1. Si, point defect Fe_i, charge 0, spin 1, about Td symmetry, nucleus: Si with 4 Si at 2.34 to 2.38 Å and 1 Fe at 2.40 Å, 2.4 Å from the atom with the most spin, mean of 4 alike: r2SCAN on HSE06 geometries site spin magnetisation (Voronoi-cell integration) 0.038 electrons
2. 4H-CSi, point defect Ni_Si, 4H polytype, charge 0, spin 1, on the hexagonal site of Si, about Cs symmetry, nucleus: Ni with 4 C at 1.95 to 1.97 Å, part of the defect and with the most spin: HSE06 hybrid DFT site spin magnetisation (Voronoi-cell integration) 1.339 electrons, s-orbital spin population in the atom's PAW sphere 0.003 electrons, site-projected net spin of p character (PAW sphere) 0.062 electrons, d-orbital spin population in the atom's PAW sphere 1.171 electrons
3. InGaZnO4 [P2/m], Hf on In's site next to a vacancy of In, Ga and Zn ordered in rows, charge -1, spin 1/2, on the In site with 6 O at a mean 2.19 Å and the In site with 6 O at a mean 2.19 Å, about C1 symmetry, nucleus: In with 6 O at 2.13 to 2.21 Å, 5.06 Å from the atom with the most spin: DD-PBE0 on HSE06 geometries site spin magnetisation (Voronoi-cell integration) 0.000 electrons
4. beta-N4Si3, H_i–O_i complex, charge 0, spin 1/2, about C1 symmetry, nucleus: Si with 4 N at 1.73 to 1.74 Å, 2.96 Å from the atom with the most spin: PBEsol on HSE06 geometries (remark: this charge is never the stable one) site spin magnetisation (Voronoi-cell integration) 0.000 electrons
5. monoclinic HfO2 [P21/c, no. 14], point defect Ti_i, charge +1, spin 1/2, about Ci symmetry, nucleus: Hf with 7 O at 2.03 to 2.25 Å, 4.95 Å from the atom with the most spin, mean of 2 alike: HSE06 hybrid DFT site spin magnetisation (Voronoi-cell integration) 0.002 electrons, d-orbital spin population in the atom's PAW sphere 0.002 electrons
6. alpha-quartz SiO2 [P3221], P on O's site, charge 0, spin 1/2, about C1 symmetry, nucleus: P with 2 Si at 2.16 to 2.17 Å, part of the defect and with the most spin: DD-PBE0 on HSE06 geometries site spin magnetisation (Voronoi-cell integration) 0.804 electrons